DFT results

According to DD-RSH-CAM, an O-site vacancy in tetragonal SrCu2O2 (space group I4_1/amd, tetragonal) (remark: further charges may be stable) has a (2-/1-) charge transition level above the VBM of 3.97 eV and a (2-/1-) charge transition level below the CBM of 0.23 eV. According to DFT-r2SCAN, C14 HfFe2(0001) surface (space group P6_3/mmc, hexagonal) (terminated by a half-occupied layer of Hf, with Fe beneath) has a WF of 3.84 eV. When C (diamond, Fd-3m) is measured, the formation enthalpy is 1.895 kJ/mol (298 K, relative to graphite). At the r²SCAN+rVV10 level, simple hexagonal graphite (carbon) shows a ΔHf of 0.01 eV atom⁻¹. According to DFT-r2SCAN, monoclinic Er3CoSi3(001) surface (space group C2/m, monoclinic) (Er-terminated, with Si beneath) has a WF of 3.12 eV.